Calculated properties

DFT (r2SCAN) predicts that an O atom (bonded to 2 Ga and 2 Zn; to 1 Ga and 3 Zn without the defect; 3.64 Å from the defect) at interstitial H (charge -1; as a hydroxyl; nearest metals Zn at 2.4 Å, Ga at 2.5 Å, Ga at 2.5 Å, In at 2.7 Å and Zn at 3.2 Å) in a-InGaZnO4 (remark: not checked against measurements; a learned potential made the glass; metals trap two of the electrons, and in HSE06 such forms are almost never as stable as charge +1; includes a lasting rearrangement of the glass; without the cell's charged background, about 0.2 eV higher per unit of positive charge; with the core hole its sign may differ) has an initial-state O 1s binding-energy shift (relative to its element's mean in the defect-free film) of 0.35 eV and an initial-state O 1s binding-energy shift (relative to the same atom without the defect) of -0.11 eV.